At the PET-OMat-S (machine-learned potential) level, Te [Pm-3m] (at 1.5 GPa) shows a bulk elastic modulus of 58 GPa. Experimentally, Te (P3121) at ambient pressure has a bulk modulus of 23.3 GPa (298 K).
At the TASK level, HfO2 [Pmn21] (+2.25% shear strain between [100] and [010]) (remark: doubtful) shows an orientationally averaged effective hole mass (harmonic average) of 3.236 m0.
According to r²SCAN, IrWO₄ [I4₁md] (-1.6% axial strain in the [100] direction) has a unit-cell parameter c of 6.379 angstrom, a theoretical density of 10.99 g/cm3, a mean nearest-neighbour (NN) spacing of 1.955 angstrom, a distance from iridium to the closest atom in its first coordination shell of 1.998 angstrom, a distance from iridium to the furthest atom in its first coordination sphere of 2.071 angstrom and a mean ε_trans of 0.320 %.
At the PET-OMAD-S (machine-learned potential) level, In₅GaSb₅As [P3m1] shows a bulk elastic modulus of 45 GPa.